Computed values

an isolated system of one neutral niobium atom and one neutral hafnium atom (lowest electronic state found, relative to the separate atoms) was studied in scalar-relativistic PBE0 (remark: not checked against measurements; lacks spin-orbit coupling, which matters here), where its interaction energy (1.1 Å apart) equals 129.5 eV, its interaction energy (1.2 Å apart) equals 79.59 eV, its interaction energy (1.3 Å apart) equals 48.29 eV, its interaction energy (1.4 Å apart) equals 28.39 eV, its interaction energy (1.5 Å apart) equals 15.89 eV and its interaction energy (1.6 Å apart) equals 8.209 eV.

Within DFT (r2SCAN), an In atom (bonded to 6 O; 3.88 Å from the defect) at an O vacancy (charge 0; the missing O was bonded to 2 In and 1 Ga; nearest metals Ga at 1.6 Å, In at 1.8 Å, In at 2.4 Å, Ga at 3.3 Å and Zn at 3.4 Å) in non-crystalline InGaZnO$_{4}$ formed by cooling at 3 kelvin per picosecond (remark: such values missed their lab check, which had only other elements; a learned potential made the glass; the sign means little, as η is near 1) is found to have a quadrupole coupling C_Q of ¹¹⁵In of -224 MHz and a field-gradient asymmetry η of 0.90.

A C atom (bonded to H, 2 C and La; one of 15 alike) of intact adsorbed LaCp3 on α-cristobalite SiO2(101) with 4.9 single silanols per nm² (coverage 0.61 per nm²) was studied in r²SCAN ΔSCF on r²SCAN+rVV10 geometries (remark: not checked against measurements; less sure, as electrons probably drifted into a level that the hole pulls down), where its core-level C 1s binding-energy shift (relative to C bonded to H, 2 C and La in gaseous LaCp3) equals -0.50 eV and its final-state (screening) part of the C 1s shift (relative to C bonded to H, 2 C and La in gaseous LaCp3) equals -0.54 eV.

The reaction SiH4(g) → SiH3* + H* (dissociative adsorption) at two neighbouring top atoms (bare Si and bare Si) on otherwise H-covered Si(111) (1.15 nm² cell) was studied in transition-state theory on RPBE//r²SCAN+rVV10 (remark: r2SCAN+rVV10 missed its lab check on barriers), where its log10 of the rate of crossing the barrier in s⁻¹ (from the gas at 1 Torr, per free site, 400 °C) equals 1.4, its log10 of the rate of crossing the barrier in s⁻¹ (from the gas at 1 Torr, per free site, 600 °C) equals 1.9, its log10 of the rate of crossing the barrier in s⁻¹ (from the gas at 1 Torr, per free site, 800 °C) equals 2.2 and its log10 of the rate of crossing the barrier in s⁻¹ (from the gas at 1 Torr, per free site, 1000 °C) equals 2.5.